Computed values

## Cs2PdI4 (I4/mmm)
r2SCAN+rVV10 results
density: 4.26 g/cm³
energy above competing phases: 34 meV/atom
cohesive energy: 2.80 eV/atom

## NaTlCl2 (Fd-3m)
r2SCAN+rVV10 results
density: 4.64 g/cm³
energy above competing phases: 40 meV/atom
cohesive energy: 3.17 eV/atom

## MnP2O7 (P21)
r2SCAN+rVV10 results
density: 3.25 g/cm³
energy above competing phases: 11 meV/atom
cohesive energy: 5.30 eV/atom

## KSrCo2O4 (I-4)
r2SCAN+U results
density: 4.50 g/cm³
energy above competing phases: 57 meV/atom

## KTh2Te6 (Amm2)
r2SCAN+rVV10 results
density: 6.57 g/cm³
energy above competing phases: -33 meV/atom
cohesive energy: 4.47 eV/atom
states at Fermi level: 0.09 per eV per atom

## Cs2TlSbI6 (R-3)
r²SCAN results
density: 4.55 g/cm³
cohesive energy: 2.39 eV/atom

## URu3Si2 (P6/mmm)
GGA-PBE results
density: 10.32 g/cm³
energy above competing phases: 92 meV/atom
cohesive energy: 6.43 eV/atom
states at Fermi level: 1.09 per eV per atom

## TbSF (P63/mmc)
GGA-PBE results
density: 6.74 g/cm³
energy above competing phases: 63 meV/atom
experiment: TbSF (tetragonal PbFCl type, P4/nmm): density = 7.04 g/cm³ (X-ray density)

## AsP3 (R3)
r²SCAN results
density: 3.36 g/cm³
cohesive energy: 3.19 eV/atom

## perovskite-type CeRh3B
GGA-PBE results
density: 10.07 g/cm³
energy above competing phases: -22 meV/atom
cohesive energy: 6.31 eV/atom
states at Fermi level: 0.66 per eV per atom

## NaNiF6 (R-3)
r2SCAN+U results
density: 3.32 g/cm³
energy above competing phases: 88 meV/atom
states at Fermi level: 0.73 per eV per atom

## V3WMn8Al2Si2 (P4/mmm)
r²SCAN results
density: 6.76 g/cm³
cohesive energy: 4.30 eV/atom
states at Fermi level: 0.332 per eV per atom